Simulation summary

Q: What does r2SCAN+rVV10 give for Ga-doped layered hexagonal Al₀.₆₇Sc₀.₃₃N (16.7% of cation sites, layers held flat) (clamped to the wurtzite phase's (0001) plane at -2% biaxial strain, one quasi-random Al24Sc16Ga8N48 cell)?
A: The effective coordination number of N is 3.1 and the mean bond length of N is 1.854 Å.

Task: estimate the r2SCAN+rVV10 result for wurtzite AlN with Mg on 8.33% of the cation sites and Hf on 8.33% of the cation sites ((0001) film at +2% biaxial strain, one quasi-random Al40Mg4Hf4N48 cell).
Answer: effective coordination number of N 3.9 and mean bond length of N 1.931 Å

Task: estimate the r2SCAN+rVV10 result for Mg-Ti co-doped wurtzite AlN with 16.7% Mg and 16.7% Ti on the cation sites ((0001) film at +1% biaxial strain, one quasi-random Al32Mg8Ti8N48 cell).
Answer: effective coordination number of N 3.8 and mean bond length of N 1.923 Å

Q: What does r2SCAN+rVV10 give for wurtzite Ga₀.₇₅Sc₀.₂₅N doped with 2.08% La on the cation sites (stress-free, one quasi-random Ga35Sc12LaN48 cell)?
A: The effective coordination number of N is 3.9 and the mean bond length of N is 1.983 Å.